r²SCAN+rVV10 gives (Mg, Hf)-codoped w-GaN with Mg on 8.33% and Hf on 8.33% of cation sites ((0001) film at +2% biaxial strain, one quasi-random Ga40Mg4Hf4N48 cell) (remark: this method missed its lab check) a high-frequency dielectric constant perpendicular to the c axis of 5.64 and an electronic contribution-only relative permittivity ε∞,33, 3 ∥ c of 5.73.
DFT-r2SCAN predicts that (Zn, W)-codoped w-GaN with Zn on 25% and W on 8.33% of cation sites (stress-free, one quasi-random Ga32Zn12W4N48 cell) (remark: the same calculation in r2SCAN+rVV10 missed its lab check; the gap is narrow, which makes responses unsure) has a high-frequency dielectric constant perpendicular to the c axis of 6.47 and an electronic contribution-only relative permittivity ε∞,33, 3 ∥ c of 6.62.
r²SCAN+rVV10 gives (Be, Ti)-codoped w-AlN with Be on 8.33% and Ti on 8.33% of cation sites (stress-free, one quasi-random Al40Be4Ti4N48 cell) (remark: this method missed its lab check) a high-frequency dielectric constant perpendicular to the c axis of 4.61 and an electronic contribution-only relative permittivity ε∞,33, 3 ∥ c of 4.97.
DFT-HSE06 predicts that (Ca, Zr)-codoped w-GaN with Ca on 12.5% and Zr on 12.5% of cation sites (stress-free, one quasi-random Ga36Ca6Zr6N48 cell) (remark: the same calculation in r2SCAN+rVV10 missed its lab check) has a high-frequency dielectric constant perpendicular to the c axis of 5.42 and an electronic contribution-only relative permittivity ε∞,33, 3 ∥ c of 5.56.
DFT (LDA) gives wurtzite Al0.67Sc0.33N with Zn on 2.08% of the cation sites and O on 2.08% of the anion sites (stress-free, one quasi-random Al31Sc16ZnN47O cell) (remark: the same calculation in r2SCAN+rVV10 missed its lab check) a high-frequency dielectric constant perpendicular to the c axis of 5.36 and an electronic contribution-only relative permittivity ε∞,33, 3 ∥ c of 5.72.
DFT-PBEsol gives wurtzite AlN with Sc on 50% of the cation sites, with the dopants filling adjacent basal planes in turn (stress-free, Al24Sc24N48 cell) (remark: the same calculation in r2SCAN+rVV10 missed its lab check) a high-frequency dielectric constant perpendicular to the c axis of 5.88 and an electronic contribution-only relative permittivity ε∞,33, 3 ∥ c of 5.88.
r²SCAN+rVV10 gives wurtzite AlN with Be on 16.7% of the cation sites and Sn on 16.7% of the cation sites (stress-free, one quasi-random Al32Be8Sn8N48 cell) (remark: this method missed its lab check) a high-frequency dielectric constant perpendicular to the c axis of 4.79 and an electronic contribution-only relative permittivity ε∞,33, 3 ∥ c of 5.01.
r²SCAN+rVV10 gives La-doped wurtzite Al0.67Sc0.33N with La on 16.7% of cation sites ((0001) film at -1% biaxial strain, one quasi-random Al24Sc16La8N48 cell) (remark: this method missed its lab check) a high-frequency dielectric constant perpendicular to the c axis of 5.85 and an electronic contribution-only relative permittivity ε∞,33, 3 ∥ c of 5.95.
DFT-r2SCAN predicts that wurtzite GaN with Mg on 12.5% of the cation sites and Mo on 4.17% of the cation sites (stress-free, one quasi-random Ga40Mg6Mo2N48 cell) (remark: the same calculation in r2SCAN+rVV10 missed its lab check) has a high-frequency dielectric constant perpendicular to the c axis of 5.74 and an electronic contribution-only relative permittivity ε∞,33, 3 ∥ c of 6.04.
DFT-PBEsol predicts that wurtzite GaN with Ca on 8.33% of the cation sites and Si on 8.33% of the cation sites (stress-free, one quasi-random Ga40Ca4Si4N48 cell) (remark: the same calculation in r2SCAN+rVV10 missed its lab check) has a high-frequency dielectric constant perpendicular to the c axis of 5.85 and an electronic contribution-only relative permittivity ε∞,33, 3 ∥ c of 6.04.
DFT-HSE06 predicts that wurtzite GaN with Ca on 16.7% of the cation sites and Nb on 8.33% of the cation sites (stress-free, one quasi-random Ga36Ca8Nb4N48 cell) (remark: the same calculation in r2SCAN+rVV10 missed its lab check) has a high-frequency dielectric constant perpendicular to the c axis of 5.45 and an electronic contribution-only relative permittivity ε∞,33, 3 ∥ c of 5.53.
DFT (LDA) predicts that wurtzite GaN with Sc on 29.2% of the cation sites (stress-free, one quasi-random Ga34Sc14N48 cell) (remark: the same calculation in r2SCAN+rVV10 missed its lab check) has a high-frequency dielectric constant perpendicular to the c axis of 6.10 and an electronic contribution-only relative permittivity ε∞,33, 3 ∥ c of 6.28.